Computed values

[transition-state theory with Eckart tunneling on PW6B95-D3(BJ)//ωB97X-D3(BJ)] the gas-phase addition RuO4 + H2 → RuH(O)3(OH) (remark: not checked against measurements; may be far slower at low pressure): log₁₀ of the second-order rate constant (cm³ molecule⁻¹ s⁻¹) in the infinite-pressure limit at 100 °C = -42.1, log₁₀ of the second-order rate constant (cm³ molecule⁻¹ s⁻¹) in the infinite-pressure limit at 200 °C = -36.7, log₁₀ of the second-order rate constant (cm³ molecule⁻¹ s⁻¹) in the infinite-pressure limit at 300 °C = -32.6, log₁₀ of the second-order rate constant (cm³ molecule⁻¹ s⁻¹) in the infinite-pressure limit at 400 °C = -29.5
[a collision-limit estimate on ωB97M-V//PBE0-D3(BJ)] the gas-phase reaction GaCl3(OMe2) → GaCl3 + Me2O (remark: not checked against measurements): common logarithm of an upper bound on the high-pressure-limit rate constant in s⁻¹ at 200 °C = 6.5, common logarithm of an upper bound on the high-pressure-limit rate constant in s⁻¹ at 300 °C = 8.4, common logarithm of an upper bound on the high-pressure-limit rate constant in s⁻¹ at 400 °C = 9.8
[HSE06 on r2SCAN geometries] amorphous InGaZnO4 of low density (5.53 g/cm³), O atom (bonded to 1 In, 1 Ga and 2 Zn; 3.26 Å from the defect) at an O vacancy (charge 0; the missing O was bonded to 2 In, 1 Ga and 1 Zn; nearest metals Zn at 1.5 Å, Ga at 1.6 Å, In at 2.3 Å, In at 2.6 Å and Zn at 3.8 Å) (remark: such values missed their lab check; a learned potential made the glass; the sign means little, as η is near 1): C_Q (e²qQ/h) of ¹⁷O = -4.00 MHz
[LAK] Sc3SnB (space group Pm-3m, #221), structure optimized with r2SCAN: average Fermi velocity = 2.84 ×10⁵ m/s
[ωB97M-V//ωB97X-D3(BJ)] the gas-phase dissociation AlH2(CF3)⁺ (rearranged) → AlH2 + CF3⁺ (remark: not checked against measurements): dissociation energy at 0 K = 2.71 eV
[PBE0-D3(BJ)/SMD//B3LYP-D4] wet-chemical oxidation of the Ge-H bond in Ge(GeH3)F2-H (cluster model for Ge) with an aqueous H2O2 solution, 1 M etchant, +3 explicit H2O, multi-step oxidation (remark: this method missed its lab check; the change with temperature is unreliable; ωB97M-V's barriers for Ge and SiGe are far above those from measured etch rates): log₁₀(k_TST/s⁻¹) per bond (80 °C, [etchant] = 1 M) = -6.2
[a collision-limit estimate on ωB97M(2)//PBE0-D3(BJ)] gas-phase reaction Ta(NEt2)5 → Ta(NEt2)4 + NEt2 (remark: not checked against measurements): common logarithm of an upper bound on the high-pressure-limit rate constant in s⁻¹ at 200 °C = -7.6, common logarithm of an upper bound on the high-pressure-limit rate constant in s⁻¹ at 300 °C = -2.5, common logarithm of an upper bound on the high-pressure-limit rate constant in s⁻¹ at 400 °C = 1.1
[rev-vdW-DF2//r2SCAN+rVV10] a-Ta2O5 with a surface OH coverage of 4.7 per nm², full inhibitor layer of butanethiol (bound by BuSH + OH* → C4H9S* + H2O), 1.27 nm² supercell, coverage of 3.1 molecules/nm² (remark: r2SCAN+rVV10 missed its lab check on layers' densities and losses; one patch of a glass that a learned potential made; the full layer is unfavourable at 200 °C and 100 Pa; the slab has a lower form): layer-averaged reaction energy per molecule = -0.04 eV, ΔE_rxn for re-adsorbing the most weakly bound molecule = -0.16 eV
[rev-vdW-DF2//r2SCAN+rVV10] methylated amorphous SiO2 (a model of SiOCH), with 2.8 Si-CH3 and 1.4 OH per nm², reaction O-[C10H23Si]* + Ru(EtCp)2 → O-Ru(EtCp)* + [C10H23Si]EtCp (Ru(EtCp)2 = bis(ethylcyclopentadienyl)ruthenium) at a full inhibitor layer of (dimethylamino)dimethyl(octyl)silane (bound by SiMe2(nOct)(NMe2) + H* → SiC10H23* + C2H7N; 0.7 per nm²), 1.45 nm² cell (remark: not checked against measurements; one patch of a glass that a learned potential made; the slab may have a lower form): reaction energy with the products still adsorbed, referenced to the separated reactants = 2.77 eV, ΔE_rxn (separated reactants → separated products) = 3.61 eV
[ωB97X-D3(BJ)] gaseous CCl3Br, name: bromotrichloromethane: r(C-Cl) (center to ligand) = 1.758 angstrom, C–Br distance = 1.930 angstrom, ∠Br–C–Cl = 109 deg, ∠Cl–C–Cl = 110 deg
[PBEsol on HSE06 geometries] corundum (aluminium oxide), Ga substitutional on Al, charge +1, spin 1/2, about C1 symmetry, nucleus: Al with 6 O at 1.82 to 2.00 Å, 1.85 Å from the atom with the most spin: ²⁷Al quadrupolar coupling constant = -3.26 MHz, N↑ − N↓ in the atom's Voronoi cell = -0.004 electrons
[PBE0-D3(BJ) on r2SCAN+rVV10 geometries] hydrogenated amorphous silicon, with 10% H (modelled as H12Si108), one NH3 molecule (remark: not checked against measurements; a learned potential made the glass; for the intact gas, which may also react with the glass; in some cells the gas only turns or shifts at the saddle, or the barrier is only a lower bound for its path, or a lower path may be missing, or the top is approximate, as no saddle converged, or what the saddle joins is unconfirmed, or another electronic state may be lower): gas permeation barrier, taken as the maximum insertion energy along the easiest path through the glass with respect to the free gas (median of 5 supercells) = 2.54 eV